Computed values

r2SCAN+U run on alpha-sodium cobalt phosphate finished: E_form = -2.23 eV per atom
G0W0 from r2SCAN (with r2SCAN's spin-orbit coupling added) run on Na₂Te₂O₇ in No. 74 finished: calculated direct bandgap Eg,dir (G0W0 with SOC) = 3.48 eV, calculated G₀W₀+SOC gap difference Eg(direct) − Eg(fundamental) = 0.01 eV
GGA-PBE run on CrV₄N₅ in No. 38 finished: bulk modulus K = 338 GPa
r²SCAN run on SrFeZn₂H₈ in No. 164 finished: volume = 8.8 Å³/atom
GGA-PBE run on LuMoCS in No. 59 finished: volume = 14.9 Å³/atom
r2SCAN+rVV10 run on NiVO₃ in No. 2 (remark: the magnetic order is undecided) finished: maximum on-site magnetic moment = 1.55 μB
r2SCAN+rVV10 run on Cs3FeS5 in C2/c finished: ρ = 3.36 g/cm3, decomposition energy ΔEd (compound minus competing phases) = 48 meV/atom, crystal binding energy relative to isolated atoms = 3.52 eV per atom
HSE run on Bi₂F₉ in No. 148 finished: calculated energy band gap = 4.62 eV
GGA-PBEsol run on YHf₂SbO₈ in No. 1 finished: E_form = -2.97 eV per atom
r2SCAN+rVV10 run on manganese molybdate in No. 12 finished: ρ = 5.83 g/cm3, decomposition energy ΔEd (compound minus competing phases) = 41 meV/atom, crystal binding energy relative to isolated atoms = 5.64 eV per atom, total density of states (TDOS) at EF = 0.16 per eV per atom [measured: MnMoO4 (α, C2/m): density 4.05 g/cm³ (297 K, pycnometry)]
r²SCAN run on Ti₂TcRu in No. 225 finished: calculated energy band gap = 0.00 eV
r2SCAN+rVV10 run on Mg₃TeSe₂ in No. 44 finished: ρ = 3.51 g/cm3, decomposition energy ΔEd (compound minus competing phases) = 27 meV/atom, crystal binding energy relative to isolated atoms = 3.52 eV per atom
r²SCAN run on lead metatantalate in No. 160 finished: volume = 13.9 Å³/atom
r2SCAN+rVV10 run on Ca₂CoRuO₆ in No. 148 finished: volume = 10.6 Å³/atom
GGA-PBE run on LiMnFeGe in F-43m finished: maximum on-site magnetic moment = 2.65 μB, net magnetization = 0.00 T, absolute value of the spin polarization at EF = 0.0 %, energy of the lowest non-ferromagnetic order relative to the ferromagnetic state = -9.2 meV per magnetic atom
r2SCAN+U run on Rb₆Ni₅Mn₆O₂₃ in No. 1 finished: ρ = 4.66 g/cm3, decomposition energy ΔEd (compound minus competing phases) = 38 meV/atom